r2SCAN molecular dynamics gives one impact of a neutral 8 eV He atom on bare W(100) (incident along the normal, on a line that passes 0.42 Å from W at the top and 1.76 Å from W 1.5 Å below the top, slab at 0 K) (remark: one trajectory, not a mean) a kinetic energy of the atoms that stay (at the run's end, after 97 fs) of 0.15 eV, a gain in potential energy (at the run's end, after 97 fs) of 0.36 eV and an energy carried off by the damping that stands for the surrounding solid (at the run's end, after 97 fs) of 0.01 eV. r2SCAN molecular dynamics gives one impact of a neutral 6.8 eV Xe atom on clean (111) surface of platinum (angle to normal: 45°, impact parameters: 0.70 Å and 1.57 Å (two top-layer Pt atoms), slab temperature: 0 K) (remark: one trajectory, not a mean) a kinetic energy of the atoms that stay (at the run's end, after 378 fs) of 1.81 eV, a gain in potential energy (at the run's end, after 378 fs) of 1.05 eV and an energy carried off by the damping that stands for the surrounding solid (at the run's end, after 378 fs) of 0.63 eV.